DFT results

| crystal | space group | case | functional | remark | result |
|---|---|---|---|---|---|
| hexagonal AuAgBa₂As₂ | P6̄m2 | Mössbauer hyperfine parameters of 197Au | r2SCAN+rVV10 | - | quadrupolar splitting for Au 4.98 mm/s; electric field gradient V_zz at Au 46.9 ×10²¹ V/m²; η of the EFG at Au 0.00 |
| monoclinic Be₂Si₂As₃P | C2 | - | r2SCAN | - | 1D u_rms(Be) at 0 K 0.066 Å; 1D u_rms(Si) at 0 K 0.046 Å; 1D u_rms(As) at 0 K 0.039 Å; 1D u_rms(P) at 0 K 0.046 Å |
| tetragonal AuCuSrGe₂ | I4̄m2 | - | r2SCAN | - | elastic shear modulus 31.8 GPa; tensile modulus 84.1 GPa; elastic anisotropy (universal index) 0.63 |
| monoclinic PbNa₅O₅ | C2/m | - | r2SCAN | - | magnon stiffness 647 meV Å²; exchange stiffness parameter 1.7 pJ/m |
| monoclinic Sc₃Y₂Sb₂ | C2/m | - | r2SCAN+rVV10 | - | electric field gradient V_zz at Y -3.95 ×10²¹ V/m²; η of the EFG at Y 0.12; electric field gradient V_zz at Sb 7.64 ×10²¹ V/m²; η of the EFG at Sb 0.95; magnitude of C_Q(Sb) 100 MHz; highest Sb NQR frequency 26.8 MHz |
| WSi₂ (110)/monolayer Bi₂Se₃ | - | - | r2SCAN+rVV10 with HSE06 band edges | the sheet didn't stay whole; this method failed a lab check: a barrier's change between two contacts, against spectra | n-type Schottky barrier -0.782 eV |
| tetragonal NiCo₄Sc₅ | P4/mmm | - | r2SCAN with spin–orbit coupling | - | magnetocrystalline anisotropy energy per unit volume -0.042 MJ/m³; MCA energy -0.010 meV per magnetic atom |
| monoclinic InRu₂La₈ | C2/m | Mössbauer hyperfine parameters of 99Ru | r2SCAN | - | electric field gradient V_zz at Ru 6.83 ×10²¹ V/m² |
| tetragonal Sr₂As | I4/mmm | - | r2SCAN+rVV10 | - | computed E_g 0.45 eV |
| orthorhombic IrLaSb₂ | Cmmm | - | r2SCAN+rVV10 | - | magnitude of C_Q(Ir) 735 MHz; highest Ir NQR frequency 377 MHz |
| orthorhombic NbTaZnO₆ | P2₁2₁2 | - | r2SCAN | - | rms displacement of Zn along the a axis at 298 K 0.074 Å; RMS atomic displacement (Zn, b axis, 298 K) 0.080 Å; r.m.s. amplitude of thermal vibration of Zn along the c-axis at T = 298 K 0.084 Å; rms displacement of Ta along the a axis at 298 K 0.056 Å; RMS atomic displacement (Ta, b axis, 298 K) 0.059 Å; r.m.s. amplitude of thermal vibration of Ta along the c-axis at T = 298 K 0.059 Å |
| a-Al₀.₇Nb₀.₃O₁.₈ on Ga₂AsSb | - | - | r2SCAN | a learned potential made the glass; this method failed its lab check | density of the insulating layer 3.362 g/cc; high-frequency dielectric constant of the insulator 3.110 |